Calculated properties

rev-vdW-DF2 on r2SCAN+rVV10 geometries gives one Br atom on free-standing monolayer h-BN with a single B vacancy whose 3 rim atoms are replaced by O (remark: r2SCAN+rVV10 missed the one such barrier measured; bonds of the sheet break open; the atom probably desorbs more easily than it passes; partly strain, at r2SCAN+rVV10's lattice constant) a penetration barrier through the sheet from the landing site of 4.75 eV.

RPBE on rescaled r2SCAN geometries predicts that nitrogen interstitial migration in V2AlC [P63/mmc] (remark: not checked against measurements) has a classical (001) in-plane migration barrier (no ZPE) of 1.86 eV and a ZPE-corrected (001) in-plane migration barrier (ZPE from r2SCAN) of 1.83 eV.

LAK on r2SCAN geometries predicts that an O atom (bonded to 1 Ga and 2 Zn; to 1 Ga and 3 Zn without the defect; 3.69 Å from the defect) at interstitial H (charge +1; as a hydroxyl; nearest metals Ga at 2.4 Å, In at 2.6 Å, Ga at 2.7 Å, Zn at 2.9 Å and Ga at 3.2 Å) in amorphous In-Ga-Zn-O (In:Ga:Zn = 1:3:2) (remark: such values missed their lab check; a learned potential made the glass) has a ¹⁷O C_Q of 3.92 MHz.

r2SCAN+rVV10 predicts that the ligand transfer F* + Si(CH3)3(NMe2) → NMe2* + SiF(CH3)3, which hands NMe2 to a top Hf atom (originally bonded to 5 F and 3 O) on m-HfO2(-111) fluorinated to 18.3 F per nm² (1.31 nm² supercell) (remark: this method missed its lab check on barriers; a lower path may exist; the starting site has a lower form; the surface is metastable, as it has a lower form) has an activation energy from the adsorbed state of 1.18 eV, an energy of the transition state relative to the isolated reactants of 0.53 eV, an ETS − E_products(ads) of 0.79 eV and an overall activation barrier including product desorption (maximum energy increase from any state to a subsequent one) of 1.18 eV.

B3LYP-D4/C-PCM predicts that the first transition state in the aqueous cleavage of the Si-Sb bond of SiH2(OH)-SbH2 (a cluster model of antimony-doped silicon) by HF2⁻ with NH4⁺ (3 further explicit waters, etchant at 1 mol/L, its parts already together, associative path; at this point: Si-F forms) has a Si–Sb_LG distance (LG: leaving group) of 2.595 Å, a magnitude of the unstable-mode frequency of 54 cm⁻¹, a forming Si–F bond distance of 2.388 Å and an attack angle relative to the bond to the leaving group of 80 degrees.

HSE06 predicts that the V_O + 2H defect close to the Al2O3/GaN(0001) interface (4.8 Å into amorphous Al2O3 from interface 1 (Ga face, (0001), of GaN)) (remark: one site in one model; not checked against measurements) has a passivation energy gain relative to 2 free H atoms (positive = bound), for charge 0 both with and without the added atoms of 4.58 eV and an energy gained on binding 2 isolated hydrogen atoms, Fermi level at the CBM of GaN of 4.58 eV.

rev-vdW-DF2//r2SCAN+rVV10 predicts that the reaction Zr(NH3)* + NH3(g) → Zr(NH3)2* at a top Zr atom (originally bonded to 6 F) on amorphous ZrF4 (a-ZrF4) (1.39 nm² supercell) (remark: not checked against measurements; one site of one small amorphous model) has a reaction energy of ligand uptake of -1.22 eV.

ωB97X-D3(BJ) predicts that the gas-phase protolysis TaF5 + PH3 → Ta(PH2)F4 + HF has a ΔSr(T = 298 K, P = 1 bar) of 7.2 J/(mol K) and a vibrational zero-point term in ΔrH of 1.4 kJ mol⁻¹.

ωB97M-V/SMD//B3LYP-D4 gives the Ge–O scission reaction between HF and a water-solvated germanium silicate cluster (GeF3-OSi(OH)3) (associative attack at 1 molar etchant, with 3 more water molecules included explicitly) (remark: this method missed its lab check) a ΔG of the reactant complex vs. separated reactants (25 °C) of 19.1 kJ mol⁻¹, a free energy of intermediate 1 (adduct) at 25 °C with respect to the separated reactants of -10.8 kJ mol⁻¹, a G(TS2) − G(separated reactants) for the Ge–F bond-forming and H-transfer step at 25 °C of -5.2 kJ mol⁻¹, a G_rel of intermediate 2 (adduct, 25 °C, reference: reactants at infinite separation) of -47.0 kJ mol⁻¹, a relative Gibbs energy of intermediate 3 (adduct, 25 °C, separated reactants = 0) of -55.9 kJ mol⁻¹ and a free-energy change at 25 °C on going from the separated reactants to the fourth transition state (in which Ge–O breaks and H is transferred) of -13.7 kJ mol⁻¹.

r2SCAN predicts that Mo diffusion along the coincidence interface of Ru(0001) with O-terminated α-quartz SiO2(0001) (domain-matched at 13:4 surface unit cells, 13.9° twist, SiO2 carrying strains of -0.9% and -0.9%) (remark: this method missed its lab check; an idealized interface) has an energy penalty for substitutional occupancy by Mo relative to its most stable state there of 0.00 eV and an excess energy of the Mo_Ru–V_Ru defect complex over the most favorable Mo state there of 0.54 eV.

r2SCAN gives an O atom (neighbours Zn at 1.91 Å (which has 4 O), Zn at 1.93 Å (4 O), In at 2.15 Å (5 O); 3.14 Å from the defect) at an O vacancy (charge +2; the missing O was bonded to 1 In and 3 Zn; nearest metals Zn at 2.5 Å, In at 2.8 Å, Zn at 2.9 Å, Zn at 3.0 Å and Zn at 3.1 Å) in non-crystalline In-Zn oxide of metal composition In:Zn = 1:2 (remark: not checked against measurements; a learned potential made the glass; without the cell's charged background, about 0.2 eV higher per unit of positive charge; with the core hole its sign may differ) an initial-state O 1s core-level shift (CLS) from the mean O binding energy in the defect-free film of -0.25 eV and a change in the atom's initial-state O 1s binding energy on introducing the defect of -0.36 eV.

PBE0-D3(BJ)//ωB97X-D3(BJ) gives the reactant complex of the gas-phase silylation Cu(P(CH3)3)(acac) + Si2H6 → Cu(P(CH3)3)(SiH3) + SiH3OC(CH3)(CHC(CH3)(O)) (singlet; acac: acetylacetonate) (remark: not checked against measurements) an enthalpy change from the free reactants at 298 K of -28.3 kJ mol⁻¹.

DD-r2SCAN gives the carbon-zirconium pair (C_{O}–Zr_{Al}) in sapphire (Al2O3) (most favourable atomic arrangement for each defect charge) (remark: not checked against measurements) a lowest diagonal component of the elastic dipole tensor in its principal axes, for charge state +1 and a Fermi level at the valence band edge (positive if it swells the crystal) of 18.8 eV, a second-largest principal value of the elastic dipole tensor Pij at q = +1 with the Fermi level at the valence band edge (positive sign for expansion) of 24.4 eV and a largest principal value of the elastic dipole tensor in charge state +1 with the Fermi level at the VBM (positive for lattice expansion) of 35.2 eV.

HSE06 predicts that the fluorine-vacancy pair (F_{O}–V_{O}) in zircon-type ZrSiO4 (charge -2, spin 1/2, about Cs symmetry, nucleus: Si with 4 O at 1.63 to 1.67 Å, 2.8 Å from the atom with the most spin) (remark: the isotropic part lacks core polarization) has an isotropic ²⁹Si hyperfine parameter A_iso of 3.94 MHz and a ²⁹Si anisotropic hyperfine parameter b (with A∥ = a + 2b) of 0.60 MHz.

RPBE//r2SCAN+rVV10 gives the reaction F* + SiMe3* → SiMe3F (ligand's removal by a reducing agent's fragment; following SiMe3F → SiMe3* + F*; the grafted Si is bonded to one Ir of the surface) on Ir(111) clean surface (1.02 nm² supercell) (remark: not checked against measurements; other bonds change too) a reaction energy to the separated products of -1.49 eV, a pre-desorption reaction energy (to adsorbed products) of -0.34 eV and a ΔE_des of the gaseous product of -1.15 eV.

rev-vdW-DF2 gives Mo((CH3)3CN)(N(CH3)2)2 adsorbed on Si-terminated Mo5Si3(110) (remark: this method missed its lab check) an E_f (vs. Mo(s), CH4(g), NH3(g), H2(g)) of 5.15 eV.

optB88-vdW//rev-vdW-DF2 predicts that the reaction SiF* → F* + Si* on Si-terminated tetragonal WSi2(112) precovered with 16.9 Si per nm² (1.24 nm² cell) (remark: the same calculation in rev-vdW-DF2 missed its lab check on clean surfaces' barriers; the surface itself rearranges; the layer rearranges into a lower form than its reference; the layer has a lower arrangement that the search missed; counts from the reactant's rearranged layer) has an activation barrier relative to the adsorbed reactant of 1.47 eV.

r2SCAN predicts that the recoil ejection of CuH from the surface of initially bare Cu(111), then modified (added H: 13.7 per nm²) (kick along the outward normal to the group CuH as a whole with ligands that it shared with its neighbours, which has 9 Cu-Cu, 2 Cu-H and 2 H-Cu bonds to the surface and whose Cu lies 0.79 Å below the highest atom, 0.66 nm² cell at 0 K) has a mean partial charge from Bader analysis on the copper attached to it before momentum transfer of 0.11 e and a mean partial charge from Bader analysis on the hydrogen attached to it before momentum transfer of -0.25 e.

r2SCAN+rVV10 on rev-vdW-DF2 geometries predicts that an ordered monolayer of the carboxylic acid C11H5F17O2 (R-COOH → RCOO* + ½ H2, R = 1H,1H,2H,2H-perfluorodecyl) on bare Nb(110) surface (packing density 3.72 molecules/nm², 2 per supercell) (remark: this kind of calculation missed its lab check; such changes were mostly too negative; a carboxylate has bent over, and binds through its carbon too) has a work function change upon coating of 0.93 eV.

HSE06 predicts that an O vacancy with added H near the interface of monoclinic HfO2(001) on amorphous SiO2 (0.7 Å into the monoclinic HfO2 from interface 1) (remark: one site in one model; shallow levels aren't counted; the passivant doesn't stay bonded at the defect; includes a wider rearrangement of the stack; its rebonding leaves an atom further out short of a bond; its depth differs with its charge) has a most stable charge state for EF at the valence band maximum of monoclinic HfO2 of 3 e and a stable charge state at EF = E_CBM of monoclinic HfO2 of -1 e.

r2SCAN gives AlP (F-43m) with Se on 1.56% of the P sites (3.8×10²⁰ cm⁻³) (periodic array of neutral dopants, at the undoped r2SCAN lattice, no spin-orbit coupling) (remark: not checked against measurements) a doped-to-undoped band velocity ratio at the Fermi surface, corrected for supercell band folding of 1.01, a retained spectral weight (unfolded band, Fermi surface) of 94 %, a fraction of the band's weight on selenium at the Fermi surface of 1.7 % and a wavefunction weight of the undoped band on the replaced atom at kF of 0.7 %.

HSE06 ΔSCF on r2SCAN geometries gives an O atom (neighbours Zn at 1.95 Å (which has 4 O), In at 2.09 Å (5 O), In at 2.16 Å (6 O), In at 2.23 Å (5 O); 2.56 Å from the defect) at an O vacancy holding one H (charge +1; as H on metal; the missing O was bonded to 3 In and 1 Zn; nearest metals Zn at 1.8 Å, In at 2.2 Å, In at 2.3 Å, In at 2.8 Å and In at 2.9 Å) in amorphous In-Zn oxide (In:Zn = 1:1) (remark: not checked against measurements; a learned potential made the glass; without the cell's charged background, about 0.2 eV higher per unit of positive charge) a XPS chemical shift ΔEb of the O 1s level relative to its mean in the defect-free film of 0.21 eV.

rev-vdW-DF2 predicts that a single Si adatom on bare InP(110) (remark: not checked against measurements; the adatom is metastable, as it's lower once it enters or rearranges the surface) has a ΔE_ads from the free atom (negative = exothermic) of -2.887 eV.

optB88-vdW//rev-vdW-DF2 gives CH3CH2CHC(ads) → CH3CHCHC(ads) + H(ads) on RuAl(110) with mixed Al/Ru termination (remark: the same calculation in rev-vdW-DF2 missed its lab check) an activation barrier relative to the adsorbed reactant of 0.67 eV.

LAK on r2SCAN geometries predicts that an O atom (bonded to 2 Ga and 1 Zn; 3.68 Å from the defect) at an O vacancy (charge +2; the missing O was bonded to 2 Ga and 1 Zn; nearest metals Ga at 1.9 Å, Zn at 2.0 Å, Ga at 2.7 Å, Ga at 3.3 Å and Zn at 3.4 Å) in amorphous Ga-Zn oxide (Ga:Zn = 1:1) (remark: such values missed their lab check; a learned potential made the glass; the sign means little, as η is near 1) has a ¹⁷O C_Q of 4.49 MHz.

HSE06-D3(BJ)//r2SCAN+rVV10 gives the reaction Si-H* + SiCl4 → Si-SiCl3* + HCl (ligand exchange on a hydrogen-ended surface) on Si0.5Ge0.5(100)-(2×1):H surface (one H per dimer atom) (1.22 nm² supercell) (remark: not checked against measurements; one random arrangement of the alloy) an E_ads before reaction (negative = bound) of -0.46 eV, an energy of reaction between isolated reactants and isolated products of 0.16 eV, an E_rxn with the gaseous product still adsorbed, relative to the separated reactants of -0.06 eV and a ΔE_des of the gaseous product of 0.22 eV.

LAK on r2SCAN geometries gives an In atom (bonded to 5 O; to 6 O without the defect; 2.13 Å from the defect) at an O vacancy (charge 0; the missing O was bonded to 3 In and 1 Ga; nearest metals In at 2.0 Å, In at 2.1 Å, In at 2.1 Å, Ga at 2.3 Å and Ga at 4.0 Å) in non-crystalline In-Ga oxide of metal composition In:Ga = 2:1 (remark: such values missed their lab check, which had only other elements; a learned potential made the glass; it may ionize in a larger cell) a ¹¹⁵In quadrupolar coupling constant C_Q of -355 MHz.

r2SCAN gives an O atom (bonded to 3 In and 1 Ga; 3.69 Å from the defect) at interstitial H (charge -1; as H on metal; nearest metals In at 1.8 Å, Ga at 2.0 Å, Zn at 2.0 Å, Ga at 2.8 Å and Ga at 3.1 Å) in amorphous In-Ga-Zn oxide (In:Ga:Zn = 3:2:1) (remark: not checked against measurements; a learned potential made the glass; usually not the lowest form at this charge; without the cell's charged background, about 0.2 eV higher per unit of positive charge; with the core hole its sign may differ) an initial-state O 1s core-level shift (CLS) from the mean O binding energy in the defect-free film of 0.26 eV and a change in the atom's initial-state O 1s binding energy on introducing the defect of -0.06 eV.

rev-vdW-DF2 on r2SCAN+rVV10 geometries predicts that one N2 molecule in InGaZnO4 in non-crystalline form (remark: not checked against measurements; a learned potential made the glass; in some cells the gas reacts beyond the saddle, or the gas is partly an ion, which semilocal DFT favours, or a lower path may be missing, or what the saddle joins is unconfirmed, or the barrier is only a lower bound for its path, or one of the path's saddles is unconfirmed, so the barrier may be too low) has an overall permeation barrier along the optimal minimum-energy path (MEP) through the glass, referenced to the isolated gas species (5-cell median) of 3.81 eV and a median diffusion barrier over 5 cells (highest point on the lowest-barrier path through the glass, relative to the lowest-energy site) of 2.56 eV.

PBEsol ΔSCF on r2SCAN+rVV10 geometries predicts that an O atom (bonded to Mo, and to Ti of the surface) of intact adsorbed MoOCl4 on bare C54-TiSi2(001) (coverage 0.64 per nm²) (remark: not checked against measurements; the thin slab distorts; the surface is metastable, as it has a lower form; partly dissociated, with a bond stretched by over 18%; at best metastable, as a reacted form is lower) has an O 1s binding energy shift relative to O bonded to Mo in gas-phase MoOCl4 (work function of the adsorbate-free surface added) of -5.67 eV.

RPBE//r2SCAN+rVV10 gives the reaction Cr(CH3COO)2* + CH3COOH(g) → Cr(CH3COO)3* + H* (on O) at a top Cr atom (originally bonded to 5 O) on bare Cr2O3(01-12) (1.32 nm² cell) (remark: not checked against measurements; a state may be metastable; the last uptake includes an O atom's return to its site) a reaction energy of ligand uptake of -1.26 eV.

rev-vdW-DF2 gives solid Hf(C6H6NO)2(OiPr)2 (C6H6NO has SMILES Cc1cccc([O-])n1) (molecular solid, space group: P21/c, formula units per primitive cell: 8, packing: hypothetical, from the Ti analog) a density ρ of 1.681 g/cm^3 and a length of the crystallographic unique axis of 13.371 Å.